Relaxed structures from a DFT study of N on O's site next to N on O's site in GeO2 (P3121)

They can include metastable forms and reference structures, such as a clean host or a free molecule. Learned potentials proposed many of the starting structures, and made any amorphous part.

A periodic cell (Ge42N2O82, charge +1, net moment 1 μB), relaxed in HSE06:
126
Lattice="-2.533 4.3873 -11.3955 12.6649 -4.3873 0 -10.1319 -8.7745 0" pbc="T T T"
Ge 1.398 -6.398 -11.362
Ge -6.263 -2.016 -11.371
Ge -1.164 -1.994 -11.363
Ge 3.895 -2.127 -11.292
O -9.47 -4.922 -11.065
O -4.208 -4.843 -10.89
O 8.376 -0.462 -10.87
O 0.759 -4.87 -10.847
O 3.355 -0.554 -10.778
O -1.767 -0.456 -10.835
O -7.006 -0.599 -10.696
O 1.266 1.26 -10.165
O -3.769 -7.491 -10.059
O 1.407 -7.447 -9.967
O -6.295 -3.145 -10.048
O -1.24 -3.1 -10.021
O -3.751 1.337 -10.046
O 3.71 -3.238 -9.945
Ge -10.318 -4.477 -9.626
Ge -5.212 -4.401 -9.54
Ge -0.211 -4.39 -9.48
Ge -2.767 0.019 -9.495
Ge 2.292 0.01 -9.52
Ge 7.363 -0.032 -9.518
Ge 4.735 -4.497 -9.301
O -6.205 -5.74 -9.069
O -1.212 -5.711 -8.951
O -3.812 -1.263 -8.961
O 1.257 -1.274 -8.97
O 6.338 -1.32 -8.96
O -1.295 3.123 -8.992
O 3.727 -5.723 -8.489
O -9.053 -4.195 -8.44
O -4.269 -3.914 -8.157
O -1.793 -8.339 -8.147
O 0.775 -3.912 -8.127
O 5.81 -3.93 -8.061
O -1.781 0.487 -8.127
O 3.191 0.54 -8.118
Ge 4.038 -7.166 -7.557
Ge -1.18 -6.811 -7.611
Ge -6.215 -6.729 -7.649
Ge -3.682 -2.368 -7.62
Ge 1.382 -2.363 -7.619
Ge 6.413 -2.373 -7.572
Ge -1.218 2.045 -7.625
O -2.036 -2.583 -7.123
O 3.012 -2.591 -7.061
O 0.438 1.919 -7.089
O 0.452 -7.111 -7.033
O -4.625 -7.024 -7.022
O -7.004 -2.803 -6.987
O 8.041 -2.627 -7.013
O -7.126 -5.893 -6.395
O 0.445 -10.495 -6.253
O 0.492 -1.734 -6.258
O -2.054 -6.176 -6.246
O -4.554 -1.739 -6.239
O 5.517 -1.698 -6.236
N 2.955 -7.592 -5.969
Ge -8.746 -6.117 -5.847
Ge -3.693 -6.386 -5.694
Ge 6.502 -6.401 -5.661
Ge -1.14 -2.022 -5.742
Ge 8.958 -2.008 -5.669
Ge 3.88 -1.936 -5.696
Ge 1.231 -6.732 -5.54
N 3.133 -8.759 -5.311
O 5.714 -4.915 -5.228
O -4.283 -4.841 -5.158
O 3.237 -0.392 -5.203
O -1.738 -9.236 -5.113
O 0.979 -5.071 -5.109
O -1.772 -0.535 -5.112
O -1.19 -3.245 -4.51
O -8.766 -7.148 -4.43
O 3.802 -3.075 -4.371
O -3.78 -7.466 -4.332
O 8.913 -3.117 -4.324
O -6.244 -3.049 -4.27
O 0.905 -7.653 -4.102
Ge -0.128 -4.446 -3.863
Ge 2.253 0.19 -3.885
Ge -2.755 -8.755 -3.78
Ge -5.236 -4.379 -3.774
Ge 4.818 -4.377 -3.822
Ge 9.895 -4.442 -3.77
Ge 2.165 -8.761 -3.641
O 1.429 -10.266 -3.285
O -1.185 -5.682 -3.256
O 3.827 -5.706 -3.261
O -6.312 -5.634 -3.254
O 6.368 -1.304 -3.281
O 1.202 -1.085 -3.313
O 8.835 -5.695 -3.191
O 0.825 -3.816 -2.566
O -6.877 -8.221 -2.512
O 5.861 -3.94 -2.503
O -1.805 -8.277 -2.4
O 3.248 -8.285 -2.387
O -4.244 -3.967 -2.408
O 10.909 -4.02 -2.412
Ge 1.376 -2.26 -2.021
Ge 1.42 -11.288 -1.857
Ge -6.231 -6.732 -1.903
Ge -1.182 -6.742 -1.87
Ge 3.913 -6.748 -1.859
Ge 6.475 -2.409 -1.942
Ge -3.697 -2.416 -1.845
O 3.017 -2.593 -1.536
O -4.61 -7.015 -1.35
O -2.04 -2.62 -1.367
O 8.102 -2.645 -1.381
O 3.044 -11.501 -1.287
O 5.52 -7.059 -1.29
O 0.442 -7.006 -1.303
O 0.504 -10.563 -0.575
O -2.117 -6.076 -0.55
O 5.557 -1.809 -0.591
O 0.497 -1.738 -0.604
O -7.115 -6.121 -0.53
O 2.992 -6.109 -0.534
O 8.066 -6.296 -0.444
Ge 3.901 -2.052 -0.139
Ge -1.131 -10.794 -0.024
Ge -1.124 -1.987 -0.029

A periodic cell (Ge42N2O82), relaxed in HSE06:
126
Lattice="-2.533 4.3873 -11.3955 12.6649 -4.3873 0 -10.1319 -8.7745 0" pbc="T T T"
Ge -6.26 -2.021 -11.38
Ge -1.156 -1.992 -11.356
Ge 1.405 -6.405 -11.348
Ge 3.903 -2.139 -11.28
O -9.464 -4.92 -11.057
O -4.199 -4.849 -10.879
O 8.389 -0.469 -10.867
O 0.769 -4.877 -10.826
O 3.364 -0.562 -10.774
O -1.768 -0.458 -10.826
O -7.006 -0.612 -10.691
O 1.266 1.248 -10.18
O -3.776 -7.511 -10.09
O -6.283 -3.159 -10.069
O -3.75 1.333 -10.053
O 1.423 -7.451 -9.956
O -1.24 -3.105 -10.02
O 3.726 -3.246 -9.933
Ge -10.276 -4.462 -9.594
Ge -5.214 -4.41 -9.533
Ge -0.219 -4.399 -9.473
Ge -2.765 0.022 -9.487
Ge 2.292 0.004 -9.524
Ge 7.359 -0.039 -9.527
Ge 4.733 -4.524 -9.286
O -6.201 -5.753 -9.067
O -1.23 -5.713 -8.951
O -3.814 -1.258 -8.954
O 1.261 -1.286 -8.977
O 6.336 -1.333 -8.974
O -1.263 3.125 -8.993
O 3.723 -5.721 -8.47
O -8.998 -4.169 -8.444
O -4.264 -3.913 -8.159
O -1.832 -8.334 -8.144
O 0.763 -3.913 -8.121
O 5.826 -3.939 -8.066
O -1.78 0.495 -8.126
O 3.192 0.53 -8.127
Ge -1.193 -6.813 -7.603
Ge -6.254 -6.727 -7.632
Ge -3.687 -2.365 -7.613
Ge 1.383 -2.367 -7.619
Ge 6.414 -2.38 -7.579
Ge -1.187 2.048 -7.624
Ge 4.011 -7.149 -7.473
O -2.036 -2.576 -7.126
O 3.011 -2.596 -7.058
O 0.457 1.898 -7.092
O 0.419 -7.136 -7.044
O -4.656 -7.032 -7.016
O -6.969 -2.767 -7.04
O 8.042 -2.623 -7.019
O -7.154 -5.903 -6.388
O 0.448 -10.497 -6.266
O -2.088 -6.157 -6.261
O 0.493 -1.726 -6.267
O -4.546 -1.743 -6.224
O 5.516 -1.702 -6.245
N 3.016 -7.468 -5.944
Ge -8.799 -6.039 -5.828
Ge -3.718 -6.384 -5.7
Ge 6.491 -6.404 -5.679
Ge -1.133 -2.033 -5.741
Ge 8.968 -2.003 -5.68
Ge 3.883 -1.942 -5.694
Ge 1.317 -6.785 -5.595
N 3.251 -8.765 -5.239
O 0.99 -5.112 -5.165
O 5.729 -4.907 -5.222
O -4.304 -4.839 -5.16
O 3.247 -0.397 -5.203
O -1.746 -9.237 -5.123
O -1.763 -0.549 -5.098
O -1.162 -3.271 -4.528
O -8.776 -7.15 -4.444
O 3.812 -3.079 -4.368
O -3.78 -7.46 -4.332
O 8.922 -3.114 -4.335
O -6.238 -3.026 -4.265
O 0.96 -7.658 -4.124
Ge -0.085 -4.488 -3.916
Ge 2.243 0.207 -3.906
Ge -2.749 -8.747 -3.785
Ge -5.253 -4.37 -3.777
Ge 4.824 -4.388 -3.819
Ge 9.907 -4.43 -3.765
Ge 2.257 -8.75 -3.688
O 1.472 -10.24 -3.287
O -1.17 -5.682 -3.266
O 6.366 -1.289 -3.282
O 1.207 -1.086 -3.328
O 3.834 -5.689 -3.216
O 8.842 -5.676 -3.179
O -6.319 -5.625 -3.245
O 0.857 -3.831 -2.613
O -6.882 -8.218 -2.526
O 5.878 -3.932 -2.51
O -1.803 -8.271 -2.403
O -4.247 -3.959 -2.418
O 10.915 -3.993 -2.411
O 3.198 -8.271 -2.304
Ge 1.382 -2.274 -2.051
Ge 1.441 -11.254 -1.874
Ge -6.237 -6.735 -1.905
Ge -1.169 -6.735 -1.882
Ge 6.477 -2.399 -1.948
Ge 3.909 -6.753 -1.834
Ge -3.697 -2.413 -1.848
O 3.023 -2.587 -1.544
O -4.614 -7.017 -1.357
O -2.041 -2.621 -1.37
O 8.109 -2.624 -1.397
O 3.047 -11.512 -1.266
O 5.522 -7.067 -1.272
O 0.444 -6.996 -1.292
O 0.514 -10.554 -0.579
O -2.121 -6.068 -0.57
O 0.501 -1.767 -0.629
O 5.557 -1.809 -0.594
O -7.112 -6.124 -0.526
O 3.003 -6.087 -0.503
O 8.071 -6.3 -0.441
Ge 3.898 -2.047 -0.142
Ge -1.12 -10.791 -0.035
Ge -1.116 -1.993 -0.037

A periodic cell (Ge42N2O82, charge -2), relaxed in HSE06:
126
Lattice="-2.533 4.3873 -11.3955 12.6649 -4.3873 0 -10.1319 -8.7745 0" pbc="T T T"
Ge -3.692 -6.397 -11.365
Ge -1.157 -1.999 -11.368
Ge 1.346 2.425 -11.374
Ge -3.725 2.52 -11.389
Ge 1.34 -6.413 -11.311
O 0.691 -4.788 -10.959
N 8.306 -0.293 -11.039
O -4.333 -4.834 -10.891
O -1.766 -0.457 -10.859
O 3.324 -0.477 -10.855
O -9.385 -4.833 -10.828
O -6.82 -0.45 -10.834
O -3.798 1.325 -10.064
O 1.288 1.28 -10.054
O -6.321 -3.078 -10.04
O -1.229 -3.056 -9.992
O 3.814 -3.102 -10.039
O -3.81 -7.378 -9.946
N 1.171 -7.34 -9.856
Ge 7.406 0.025 -9.592
Ge -5.294 -4.38 -9.517
Ge -0.203 -4.401 -9.53
Ge 4.855 -4.378 -9.473
Ge -10.45 -4.29 -9.502
Ge -2.779 0.049 -9.527
Ge 2.326 0.006 -9.511
O -3.78 -1.279 -8.979
O 1.307 -1.291 -8.963
O -1.194 3.048 -8.96
O -6.322 -5.66 -8.947
O 3.858 -5.68 -8.927
O -1.282 -5.611 -8.908
O 6.293 -1.204 -8.936
O -4.308 -3.902 -8.16
O 0.815 -3.933 -8.179
O -1.86 -8.289 -8.105
O -9.324 -3.987 -8.139
O 5.84 -3.868 -8.133
O -1.79 0.454 -8.143
O 3.299 0.483 -8.145
Ge -6.228 -6.757 -7.599
Ge -1.158 -6.791 -7.632
Ge 3.893 -6.827 -7.613
Ge -3.692 -2.366 -7.627
Ge 1.389 -2.399 -7.621
Ge 6.439 -2.31 -7.624
Ge -1.151 1.986 -7.612
O -2.072 -2.639 -7.061
O 3.02 -2.608 -7.054
O 8.065 -2.592 -7.067
O 0.434 -7.079 -6.993
O -4.613 -7.004 -7.025
O -7.131 -2.632 -7.042
O 0.461 1.686 -7.018
O 2.997 -6.177 -6.256
O -7.146 -6.14 -6.251
O -2.046 -6.135 -6.255
O 0.474 -1.785 -6.268
O -4.595 -1.748 -6.266
O 5.552 -1.753 -6.218
O 10.617 -1.787 -6.239
Ge -8.773 -6.403 -5.698
Ge -3.666 -6.381 -5.706
Ge 1.368 -6.412 -5.7
Ge 6.442 -6.387 -5.705
Ge -1.158 -2.017 -5.717
Ge 3.917 -1.991 -5.693
Ge 8.979 -2.006 -5.71
O 3.269 -9.262 -5.155
O 0.771 -4.864 -5.174
O -4.278 -4.848 -5.153
O -1.772 -0.486 -5.18
O -1.742 -9.253 -5.126
O 5.843 -4.856 -5.141
O 3.299 -0.466 -5.136
O -1.232 -3.104 -4.358
O 8.866 -3.126 -4.376
O -8.839 -7.481 -4.332
O -3.761 -7.477 -4.35
O 1.298 -7.466 -4.313
O -6.29 -3.087 -4.345
O 3.819 -3.098 -4.35
Ge -2.749 -8.773 -3.792
Ge 2.293 -8.792 -3.786
Ge -5.269 -4.384 -3.796
Ge -0.2 -4.391 -3.807
Ge 4.848 -4.382 -3.791
Ge 9.919 -4.39 -3.812
Ge 2.31 0.003 -3.773
O -6.298 -5.682 -3.277
O 1.258 -10.061 -3.234
O -1.227 -5.679 -3.249
O 3.825 -5.675 -3.247
O 8.913 -5.69 -3.247
O 1.297 -1.304 -3.249
O 6.353 -1.282 -3.231
O 3.321 -8.302 -2.469
O 0.833 -3.94 -2.487
O 10.95 -3.903 -2.514
O -6.822 -8.288 -2.437
O -1.767 -8.294 -2.437
O -4.279 -3.92 -2.447
O 5.831 -3.903 -2.438
Ge 1.384 -11.166 -1.865
Ge -1.154 -6.765 -1.886
Ge 3.902 -6.777 -1.895
Ge -6.27 -6.731 -1.876
Ge -3.625 -2.399 -1.887
Ge 1.381 -2.399 -1.883
Ge 6.434 -2.373 -1.868
O 3.033 -11.327 -1.394
O 5.536 -7.006 -1.356
O -2.005 -2.686 -1.368
O 3.031 -2.612 -1.362
O -4.622 -6.982 -1.35
O 0.469 -7.017 -1.325
O 8.06 -2.636 -1.329
O 0.434 -10.467 -0.582
O 8.078 -6.184 -0.56
O -7.171 -6.064 -0.571
O 2.997 -6.134 -0.554
O -4.605 -10.523 -0.523
O -2.075 -6.142 -0.549
O 0.493 -1.833 -0.528
Ge -3.709 -6.374 -0.001
Ge 6.457 -6.405 -0.004

A periodic cell (Ge42N2O82, charge +1, net moment 1 μB), relaxed in DD-r2SCAN (33.9% exact exchange):
126
Lattice="-2.4979 4.3265 -11.2657 12.4895 -4.3265 0 -9.9916 -8.653 0" pbc="T T T"
Ge 1.392 -6.294 -11.223
Ge 3.855 -2.078 -11.157
Ge -6.161 -1.968 -11.227
Ge -1.131 -1.945 -11.224
O -9.331 -4.825 -10.935
O -4.157 -4.754 -10.76
O 0.747 -4.783 -10.72
O 3.301 -0.523 -10.661
O -1.744 -0.427 -10.706
O 8.254 -0.435 -10.741
O -6.907 -0.566 -10.571
O 1.251 1.274 -10.025
O -3.725 -7.366 -9.924
O -6.214 -3.078 -9.908
O -1.228 -3.035 -9.892
O -3.705 1.337 -9.913
O 1.376 -7.333 -9.841
O 3.657 -3.168 -9.818
Ge -10.186 -4.414 -9.509
Ge -5.152 -4.334 -9.415
Ge -0.219 -4.323 -9.363
Ge -2.739 0.023 -9.374
Ge 2.254 0.018 -9.402
Ge 7.248 -0.026 -9.398
Ge 4.661 -4.425 -9.186
O -6.13 -5.666 -8.954
O -3.763 -1.259 -8.854
O 1.237 -1.264 -8.867
O 6.241 -1.311 -8.852
O -1.276 3.058 -8.887
O -1.202 -5.64 -8.847
O 3.672 -5.652 -8.396
O -8.942 -4.152 -8.32
O -1.772 -8.235 -8.038
O -4.211 -3.873 -8.043
O 0.763 -3.867 -8.021
O 5.729 -3.885 -7.951
O -1.761 0.466 -8.013
O 3.156 0.517 -8.011
Ge 3.992 -7.071 -7.465
Ge -1.149 -6.725 -7.516
Ge -6.113 -6.648 -7.547
Ge -3.618 -2.344 -7.519
Ge 1.381 -2.337 -7.526
Ge 6.34 -2.348 -7.474
Ge -1.182 2.003 -7.524
O 0.472 -7.008 -6.955
O -1.983 -2.543 -7.034
O 3 -2.546 -6.981
O 0.458 1.888 -6.999
O -4.53 -6.918 -6.938
O -6.889 -2.749 -6.905
O 7.958 -2.583 -6.932
O -7 -5.817 -6.297
O 0.468 -10.342 -6.162
O -1.995 -6.083 -6.156
O 0.515 -1.704 -6.172
O -4.468 -1.708 -6.148
O 5.468 -1.671 -6.143
N 2.935 -7.466 -5.881
Ge -8.61 -6.021 -5.763
Ge -1.105 -1.97 -5.665
Ge -3.622 -6.275 -5.617
Ge 6.422 -6.292 -5.586
Ge 8.85 -1.96 -5.594
Ge 3.841 -1.888 -5.621
Ge 1.23 -6.622 -5.472
N 3.096 -8.638 -5.237
O 5.631 -4.826 -5.158
O -1.717 -9.085 -5.054
O -4.221 -4.748 -5.092
O -1.743 -0.498 -5.05
O 3.192 -0.363 -5.138
O 0.965 -4.982 -5.044
O -8.651 -7.034 -4.356
O -1.168 -3.168 -4.433
O -3.728 -7.337 -4.262
O 8.784 -3.055 -4.258
O 3.741 -3.01 -4.304
O -6.169 -2.994 -4.209
O 0.893 -7.536 -4.052
Ge -0.133 -4.378 -3.806
Ge 4.735 -4.31 -3.765
Ge 2.213 0.192 -3.826
Ge -2.724 -8.627 -3.726
Ge 9.75 -4.375 -3.718
Ge -5.173 -4.313 -3.72
Ge 2.124 -8.65 -3.59
O 1.184 -1.083 -3.268
O 1.385 -10.133 -3.234
O -6.226 -5.571 -3.212
O -1.175 -5.611 -3.213
O 3.764 -5.637 -3.221
O 8.714 -5.633 -3.159
O 6.28 -1.296 -3.241
O -6.78 -8.122 -2.464
O 5.773 -3.894 -2.455
O 0.813 -3.776 -2.51
O -1.776 -8.174 -2.357
O 10.751 -3.981 -2.362
O -4.193 -3.923 -2.359
O 3.201 -8.186 -2.347
Ge 1.372 -2.237 -1.982
Ge -6.128 -6.651 -1.868
Ge 6.403 -2.384 -1.91
Ge 1.41 -11.146 -1.82
Ge -1.15 -6.656 -1.838
Ge 3.873 -6.669 -1.832
Ge -3.629 -2.391 -1.814
O 3.002 -2.553 -1.508
O 8.018 -2.605 -1.362
O 3.027 -11.335 -1.274
O 5.469 -6.961 -1.276
O -4.519 -6.916 -1.326
O 0.465 -6.899 -1.289
O -1.987 -2.581 -1.346
O 5.51 -1.774 -0.568
O 0.515 -1.704 -0.576
O 0.524 -10.417 -0.54
O -6.991 -6.035 -0.503
O -2.06 -5.991 -0.522
O 2.98 -6.024 -0.51
O 7.978 -6.194 -0.426
Ge 3.867 -1.999 -0.125
Ge -1.103 -10.625 -0.01
Ge -1.095 -1.942 -0.016

A periodic cell (Ge42N2O82), relaxed in DD-r2SCAN (33.9% exact exchange):
126
Lattice="-2.4979 4.3265 -11.2657 12.4895 -4.3265 0 -9.9916 -8.653 0" pbc="T T T"
Ge 1.396 -6.299 -11.208
Ge -6.16 -1.971 -11.237
Ge -1.127 -1.944 -11.213
Ge 3.861 -2.087 -11.146
O -9.324 -4.82 -10.922
O -4.151 -4.757 -10.747
O 0.755 -4.789 -10.696
O 3.306 -0.53 -10.657
O -1.746 -0.428 -10.695
O 8.265 -0.44 -10.735
O -6.906 -0.573 -10.569
O 1.249 1.264 -10.038
O -3.734 -7.382 -9.95
O -6.205 -3.089 -9.928
O -1.233 -3.042 -9.887
O -3.704 1.336 -9.917
O 1.389 -7.336 -9.829
O 3.671 -3.173 -9.805
Ge -10.147 -4.397 -9.473
Ge -5.157 -4.34 -9.407
Ge -0.229 -4.332 -9.353
Ge -2.739 0.027 -9.364
Ge 2.251 0.013 -9.405
Ge 7.242 -0.03 -9.404
Ge 4.66 -4.449 -9.175
O -6.13 -5.675 -8.951
O 1.239 -1.274 -8.869
O 6.237 -1.32 -8.863
O -1.246 3.06 -8.886
O -1.22 -5.643 -8.842
O -3.768 -1.252 -8.845
O 3.668 -5.65 -8.384
O -8.896 -4.127 -8.312
O -1.811 -8.228 -8.03
O -4.208 -3.87 -8.043
O 0.75 -3.866 -8.012
O 5.742 -3.892 -7.955
O -1.76 0.473 -8.01
O 3.157 0.507 -8.019
Ge -1.163 -6.727 -7.502
Ge -6.15 -6.646 -7.532
Ge 6.338 -2.352 -7.479
Ge -3.626 -2.339 -7.51
Ge 1.379 -2.341 -7.523
Ge -1.153 2.006 -7.521
Ge 3.965 -7.049 -7.382
O 0.438 -7.034 -6.957
O -6.854 -2.711 -6.962
O 2.996 -2.552 -6.974
O -1.987 -2.533 -7.033
O 0.478 1.866 -7
O -4.559 -6.923 -6.934
O 7.956 -2.579 -6.937
O -7.025 -5.828 -6.287
O 0.468 -10.347 -6.174
O -2.03 -6.062 -6.166
O 0.513 -1.695 -6.177
O 5.465 -1.674 -6.15
O -4.464 -1.708 -6.132
N 3.006 -7.325 -5.846
Ge -8.659 -5.947 -5.745
Ge -1.103 -1.976 -5.662
Ge -3.65 -6.271 -5.622
Ge 6.407 -6.292 -5.605
Ge 8.857 -1.953 -5.604
Ge 3.841 -1.893 -5.616
Ge 1.315 -6.66 -5.521
N 3.183 -8.649 -5.177
O 5.641 -4.816 -5.152
O -1.726 -9.083 -5.064
O 0.97 -5.009 -5.1
O -4.246 -4.745 -5.094
O 3.2 -0.367 -5.137
O -1.738 -0.507 -5.037
O -8.665 -7.037 -4.369
O -1.146 -3.187 -4.445
O -3.732 -7.331 -4.263
O 3.749 -3.012 -4.298
O 8.789 -3.048 -4.267
O -6.17 -2.97 -4.207
O 0.943 -7.526 -4.067
Ge -0.096 -4.413 -3.854
Ge 4.74 -4.319 -3.759
Ge 2.201 0.209 -3.846
Ge -2.72 -8.617 -3.731
Ge 9.759 -4.358 -3.712
Ge -5.195 -4.301 -3.723
Ge 2.207 -8.633 -3.635
O 1.187 -1.083 -3.282
O 1.416 -10.099 -3.234
O -6.237 -5.559 -3.202
O -1.164 -5.608 -3.223
O 3.766 -5.614 -3.168
O 6.277 -1.279 -3.241
O 8.72 -5.612 -3.146
O 0.838 -3.788 -2.552
O -6.789 -8.117 -2.476
O 5.79 -3.885 -2.461
O -1.776 -8.166 -2.36
O -4.2 -3.911 -2.369
O 10.755 -3.948 -2.36
O 3.153 -8.172 -2.268
Ge 1.376 -2.248 -2.009
Ge -6.137 -6.65 -1.869
Ge 6.404 -2.372 -1.915
Ge 1.427 -11.106 -1.835
Ge 3.865 -6.672 -1.804
Ge -1.138 -6.648 -1.849
Ge -3.631 -2.385 -1.816
O 3.004 -2.545 -1.513
O 8.023 -2.582 -1.374
O 3.028 -11.339 -1.256
O 5.47 -6.968 -1.258
O -4.525 -6.915 -1.334
O 0.465 -6.888 -1.276
O -1.99 -2.58 -1.347
O 5.508 -1.772 -0.569
O 0.516 -1.727 -0.598
O 0.532 -10.407 -0.539
O -6.989 -6.037 -0.497
O -2.065 -5.982 -0.541
O 2.989 -6.007 -0.474
O 7.981 -6.194 -0.423
Ge 3.862 -1.993 -0.125
Ge -1.094 -10.62 -0.017
Ge -1.089 -1.944 -0.021

A periodic cell (Ge42N2O82, charge -2), relaxed in DD-r2SCAN (33.9% exact exchange):
126
Lattice="-2.4979 4.3265 -11.2657 12.4895 -4.3265 0 -9.9916 -8.653 0" pbc="T T T"
Ge -3.663 2.502 -11.26
Ge -3.633 -6.296 -11.233
Ge 1.325 -6.309 -11.182
Ge -1.132 -1.96 -11.237
Ge 1.333 2.405 -11.241
N 8.186 -0.267 -10.917
O -4.282 -4.752 -10.772
O 0.674 -4.703 -10.842
O -9.266 -4.749 -10.707
O 3.269 -0.455 -10.739
O -6.736 -0.427 -10.717
O -1.751 -0.436 -10.742
O -6.246 -3.021 -9.918
O -1.222 -3.001 -9.869
O 3.75 -3.044 -9.914
O -3.758 1.323 -9.946
O 1.259 1.276 -9.93
O -3.773 -7.26 -9.822
N 1.139 -7.222 -9.736
Ge 7.286 0.029 -9.48
Ge -5.239 -4.322 -9.408
Ge -0.216 -4.344 -9.421
Ge 4.773 -4.317 -9.363
Ge -10.326 -4.233 -9.39
Ge -2.758 0.048 -9.421
Ge 2.279 0.003 -9.402
O -6.248 -5.599 -8.851
O -3.74 -1.276 -8.885
O 1.28 -1.294 -8.868
O -1.191 2.988 -8.867
O 3.8 -5.619 -8.827
O -1.28 -5.55 -8.813
O 6.195 -1.203 -8.845
O -4.258 -3.865 -8.061
O 0.797 -3.901 -8.08
O -1.842 -8.194 -8.005
O -9.209 -3.951 -8.038
O 5.754 -3.828 -8.032
O -1.776 0.43 -8.046
O 3.244 0.456 -8.044
Ge 3.847 -6.75 -7.523
Ge -6.134 -6.679 -7.512
Ge -1.132 -6.713 -7.546
Ge 1.38 -2.384 -7.535
Ge -3.633 -2.349 -7.542
Ge 6.359 -2.288 -7.538
Ge -1.126 1.942 -7.526
O -4.531 -6.909 -6.951
O -7.014 -2.603 -6.965
O -2.024 -2.607 -6.989
O 2.999 -2.576 -6.98
O 7.974 -2.553 -6.996
O 0.445 -6.989 -6.912
O 0.475 1.66 -6.949
O -7.03 -6.057 -6.171
O -1.998 -6.053 -6.176
O 2.974 -6.096 -6.175
O 0.487 -1.765 -6.19
O 10.491 -1.764 -6.161
O -4.513 -1.724 -6.189
O 5.494 -1.723 -6.141
Ge -1.133 -1.979 -5.654
Ge -8.646 -6.303 -5.634
Ge -3.607 -6.282 -5.64
Ge 1.357 -6.314 -5.629
Ge 6.362 -6.287 -5.639
Ge 3.872 -1.95 -5.627
Ge 8.865 -1.965 -5.645
O -1.726 -9.11 -5.072
O 3.211 -9.12 -5.103
O -4.229 -4.767 -5.1
O 0.755 -4.782 -5.118
O 5.752 -4.774 -5.089
O -1.756 -0.467 -5.131
O 3.243 -0.445 -5.082
O -8.731 -7.366 -4.277
O -3.718 -7.36 -4.291
O 8.733 -3.07 -4.322
O -6.21 -3.029 -4.285
O -1.225 -3.05 -4.301
O 3.759 -3.04 -4.292
O 1.269 -7.35 -4.25
Ge -5.211 -4.326 -3.75
Ge -0.214 -4.334 -3.762
Ge 9.766 -4.333 -3.772
Ge -2.728 -8.655 -3.746
Ge 2.245 -8.675 -3.739
Ge 4.765 -4.324 -3.746
Ge 2.259 0 -3.729
O 1.231 -9.944 -3.201
O -6.224 -5.617 -3.242
O -1.22 -5.621 -3.217
O 3.762 -5.615 -3.216
O 8.781 -5.631 -3.218
O 1.267 -1.306 -3.217
O 6.254 -1.284 -3.199
O 10.791 -3.87 -2.482
O -6.742 -8.19 -2.399
O -1.752 -8.2 -2.399
O 3.267 -8.208 -2.432
O -4.223 -3.887 -2.411
O 0.81 -3.906 -2.447
O 5.741 -3.869 -2.4
Ge -6.179 -6.653 -1.852
Ge -1.13 -6.69 -1.862
Ge 3.855 -6.7 -1.872
Ge -3.565 -2.381 -1.865
Ge 1.369 -2.383 -1.859
Ge 1.37 -11.032 -1.838
Ge 6.351 -2.356 -1.843
O 3.008 -11.177 -1.382
O -1.955 -2.645 -1.359
O 3.006 -2.577 -1.351
O -4.543 -6.889 -1.339
O 0.481 -6.925 -1.314
O 5.477 -6.914 -1.345
O 7.965 -2.603 -1.316
O 0.447 -10.317 -0.566
O -7.055 -5.981 -0.552
O -4.526 -10.377 -0.508
O -2.029 -6.058 -0.535
O 7.984 -6.105 -0.546
O 2.975 -6.048 -0.539
O 0.505 -1.806 -0.512
Ge -3.651 -6.273 0
Ge 6.375 -6.306 -0.003
